Compound & Symmetry & Functional & Result & expt. \\
\hline
Ac1 Cs1 Nb2 O7 & #123 & r2SCAN meta-GGA & ρ_calc 6.20 g/cm³; decomposition energy (negative if stable) -7 meV atom⁻¹; cohesive energy 6.48 eV per atom & - \\
Nb1 Re2 Ti1 & #225 & r2SCAN meta-GGA & ρ_calc 13.65 g/cm³; decomposition energy (negative if stable) -13 meV atom⁻¹; cohesive energy 6.99 eV per atom; N(EF) 0.49 per eV per atom & - \\
As2 Ca1 Mg2 & #164 & r2SCAN+rVV10 & ρ_calc 3.43 g/cm³; decomposition energy (negative if stable) -112 meV atom⁻¹; cohesive energy 3.53 eV per atom & density = 3.4 g/cm³ (Al2CaSi2 type, X-ray density) \\
Ga3 N5 Sr3 & #2 & r2SCAN meta-GGA & ρ_calc 5.34 g/cm³; decomposition energy (negative if stable) -2 meV atom⁻¹; cohesive energy 4.21 eV per atom & density = 5.322 g/cm³ (triclinic, calculated from X-ray cell) \\